Q: What does r2SCAN meta-GGA give for Ta₈Ti₁₂Sc₁₂C₃₁ [Pm3̄m]?
A: The computed electronic band gap is 0.0 eV.

Task: estimate the r²SCAN+rVV10 result for In₄SbP₃ [I4̄2m].
Answer: computed electronic band gap 0.6 eV

Q: What does r2SCAN meta-GGA give for TiInCuS₄ [Imma]?
A: The computed electronic band gap is 0.0 eV.

Q: What does DD-RSH-CAM with spin-orbit coupling give for B2AsP [I-42d]?
A: The computed electronic band gap is 1.8 eV.

Task: estimate the r2SCAN meta-GGA result for TcYSi₃ [I4mm].
Answer: computed electronic band gap 0.0 eV

Q: What does r2SCAN meta-GGA give for W₄BaN₆ [Pmm2]?
A: The computed electronic band gap is 0.0 eV.

Task: estimate the HSE06 hybrid DFT result for Mg2InPSe2 [P63mc].
Answer: computed electronic band gap 2.5 eV

Task: estimate the r2SCAN meta-GGA result for Zr14C10O2N3 [P-3m1].
Answer: computed electronic band gap 0.0 eV

Q: What does HSE06 hybrid DFT give for V3Ni10Al [C2/m]?
A: The computed electronic band gap is 0.0 eV.

Task: estimate the HSE06 hybrid DFT result for AlMg₂CaSrLiN₄ [P2₁/m].
Answer: computed electronic band gap 3.3 eV

As measured, MgSiN2 (Pna21) has a band gap of 5.6 eV (X-ray emission and absorption).
Q: What does HSE06 hybrid DFT give for MgSiN₂ (magnesium silicon nitride) [R3̄m]?
A: The computed electronic band gap is 5.8 eV.

Q: What does HSE06 hybrid DFT give for HfGa₈In₂MnF₃₆ [C2]?
A: The computed electronic band gap is 3.8 eV.

Q: What does r2SCAN meta-GGA give for Ta6W5Hg2 [I4/mmm]?
A: The computed electronic band gap is 0.0 eV.

Q: What does r²SCAN+rVV10 give for Hg₂TeSe [Pmn2₁]?
A: The computed electronic band gap is 0.6 eV.

Q: What does HSE06 hybrid DFT give for Mn₁₆BeSr₇F₄₈ [Cm]?
A: The computed electronic band gap is 4.5 eV.

Task: estimate the GW (G0W0@r²SCAN) result for Al₂ZnP₂S [Pmn2₁] (start: r²SCAN).
Answer: computed electronic band gap 3.0 eV